CaGe2O5 [P-1, #2], biaxially strained by -2% in the (100) plane | HSE06 | maximum distance from Ge to its first-shell neighbors: 1.984 Å | strain along the (100) plane normal: 1.188 %
Sn2Ge2S3Se [Cm, #8] | PBEsol (remark: doubtful) | maximum distance from Ge to its first-shell neighbors: 3.137 Å
Pt2SrBaGe6 [Amm2, #38], uniaxially strained by -0.5% along [001] | r²SCAN | maximum distance from Ge to its first-shell neighbors: 2.736 Å
PtGe2 [Pnnm, #58], biaxially strained by -2% in the (001) plane | r²SCAN | maximum distance from Ge to its first-shell neighbors: 2.519 Å | strain along the (001) plane normal: 4.198 %
Sn3Zn4GeN8 [P1, #1] | HSE06 | maximum distance from Ge to its first-shell neighbors: 1.884 Å
yavapaiite-type SrGeP2O8 [C2/m, #12], uniaxially strained by -1% along [010] | r²SCAN | maximum distance from Ge to its first-shell neighbors: 1.885 Å | mean lateral strain ε_lat: 0.379 %
GeSi5 [Imm2, #44] | PBEsol | maximum distance from Ge to its first-shell neighbors: 2.400 Å
SnGeO4 [Cmmm, #65] | r²SCAN | maximum distance from Ge to its first-shell neighbors: 1.941 Å
SnGe3C2 [Cm, #8], at 8 GPa | r²SCAN | maximum distance from Ge to its first-shell neighbors: 2.016 Å | relative change in volume ΔV/V_0: -6.604 %
Ge2STe [Cm, #8], biaxially strained by +1.5% in the (100) plane | PBEsol | maximum distance from Ge to its first-shell neighbors: 3.155 Å | strain along the (100) plane normal: -1.643 %
AgCuGeS2Te [Cm, #8], biaxially strained by -1.5% in the (010) plane | r²SCAN | maximum distance from Ge to its first-shell neighbors: 2.228 Å | strain along the (010) plane normal: 1.246 %
SiGe [Imm2, #44], biaxially strained by -1.6% in the (001) plane | r²SCAN | maximum distance from Ge to its first-shell neighbors: 2.465 Å | strain along the (001) plane normal: 1.101 %
C54 TiGe2, biaxially strained by -1% in the (001) plane | r²SCAN | maximum distance from Ge to its first-shell neighbors: 2.880 Å | strain along the (001) plane normal: 0.473 %
CaZrGeO5 [C2/c], -0.8% biaxial strain in the (001) plane | r²SCAN | maximum distance from Ge to its first-shell neighbors: 1.754 Å | strain along the (001) plane normal: 0.620 %
PbSnGe2Si8 [P1, #1], biaxially strained by +1.2% in the (010) plane | r²SCAN | maximum distance from Ge to its first-shell neighbors: 2.725 Å | strain along the (010) plane normal: -0.642 %
CrV3Zr4Ge4 [C2/m, #12], at 15 GPa | r²SCAN | maximum distance from Ge to its first-shell neighbors: 2.768 Å | relative change in volume ΔV/V_0: -7.698 %
CoGe2 [Cmce, #64] | r²SCAN | maximum distance from Ge to its first-shell neighbors: 2.985 Å
Sn2GePb5 [Cmm2], +2% biaxial strain in the (001) plane | r²SCAN | maximum distance from Ge to its first-shell neighbors: 2.806 Å | strain along the (001) plane normal: -2.461 %
orthorhombic ZnGeN2 [Pna21] | r²SCAN | maximum distance from Ge to its first-shell neighbors: 1.866 Å
Si2GeSn [Fmm2], +1.5% uniaxial strain along [001] | r²SCAN | maximum distance from Ge to its first-shell neighbors: 2.601 Å | mean lateral strain ε_lat: -0.417 %
Bi2GeO5 [Cmc2_1, #36], biaxially strained by +0.75% in the (100) plane | r²SCAN | maximum distance from Ge to its first-shell neighbors: 1.797 Å | strain along the (100) plane normal: -0.528 %
Sn2Ge5C [Cmm2, #35], biaxially strained by +0.8% in the (100) plane | r²SCAN | maximum distance from Ge to its first-shell neighbors: 2.608 Å | strain along the (100) plane normal: -0.488 %
HfGe2 [Cmcm], -3% biaxial strain in the (010) plane | r²SCAN | maximum distance from Ge to its first-shell neighbors: 2.852 Å | strain along the (010) plane normal: 2.832 %
SnGe5 [Imm2, #44], biaxially strained by +1.5% in the (010) plane | r²SCAN | maximum distance from Ge to its first-shell neighbors: 2.659 Å | strain along the (010) plane normal: -0.607 %